| Formula | Theory | Remark | Result |
|---|---|---|---|
| a-Si0.89Mg0.11O1.89 | r²SCAN+rVV10 | a learned potential made the glass | material density 2.314 g/cm³; Young's modulus E 72.0 GPa; mean cationic coordination number ⟨CN⟩ 4.03; mean bond length 1.664 Å; energy of formation from the elements -2.96 eV per atom |
| amorphous Si oxynitride with 82% N | r²SCAN+rVV10 | a learned potential made the glass | material density 2.994 g/cm³; Young's modulus E 235 GPa; mean cationic coordination number ⟨CN⟩ 4.02; mean bond length 1.726 Å; energy of formation from the elements -1.34 eV per atom |
| a-Si0.7Al0.3O1.85 | r²SCAN+rVV10 | a learned potential made the glass | material density 2.410 g/cm³; Young's modulus E 78.0 GPa; mean cationic coordination number ⟨CN⟩ 4.02; mean bond length 1.657 Å; energy of formation from the elements -3.00 eV per atom |
| amorphous Zr52Cu25Ti16Ta7 | r2SCAN | a learned potential made the glass | material density 7.291 g/cm³; average coordination number 12.3; mean bond length 2.997 Å; energy of formation from the elements 0.0499 eV per atom |
| a-La0.5Hf0.28Ta0.22O1.86 | r²SCAN+rVV10 | a learned potential made the glass | material density 7.522 g/cm³; Young's modulus E 102 GPa; mean cationic coordination number ⟨CN⟩ 6.61; mean bond length 2.295 Å; energy of formation from the elements -3.62 eV per atom |
| amorphous silicon lanthanum yttrium oxynitride (La/(Si+La+Y) = 0.32, Y/(Si+La+Y) = 0.11, N/(N+O) = 0.19) | r²SCAN+rVV10 | a learned potential made the glass | material density 4.330 g/cm³; Young's modulus E 91.0 GPa; mean cationic coordination number ⟨CN⟩ 5.23; mean bond length 2.131 Å; energy of formation from the elements -2.98 eV per atom |
| a-In0.38Ga0.35Sn0.27Ox | r²SCAN+rVV10 | a learned potential made the glass | material density 6.320 g/cm³; Young's modulus E 112 GPa; mean cationic coordination number ⟨CN⟩ 5.33; mean bond length 2.052 Å; energy of formation from the elements -1.85 eV per atom |
| a-Ge0.09Te0.3Se0.61 | r²SCAN+rVV10 | a learned potential made the glass | material density 4.775 g/cm³; Young's modulus E 16.6 GPa; average coordination number 2.26; mean bond length 2.507 Å; energy of formation from the elements 0.0199 eV per atom |
| a-Zn0.6In0.4Ox | r²SCAN+rVV10 | a learned potential made the glass | material density 6.164 g/cm³; Young's modulus E 96.1 GPa; mean cationic coordination number ⟨CN⟩ 4.64; mean bond length 2.060 Å; energy of formation from the elements -1.64 eV per atom |
| Fe0.45Co0.21Mo0.15B0.19 metallic glass | r2SCAN | a learned potential made the glass | material density 8.093 g/cm³; average coordination number 12.2; mean bond length 2.508 Å; energy of formation from the elements 0.0838 eV per atom |
| a-Ge0.5Sb0.13Se0.16S0.21 | r²SCAN+rVV10 | a learned potential made the glass | material density 4.663 g/cm³; Young's modulus E 42.0 GPa; average coordination number 3.18; mean bond length 2.483 Å; energy of formation from the elements -0.0602 eV per atom |
| Fe0.76Zr0.11B0.13 metallic glass | r2SCAN | a learned potential made the glass | material density 7.303 g/cm³; average coordination number 12.2; mean bond length 2.585 Å; energy of formation from the elements 0.0288 eV per atom |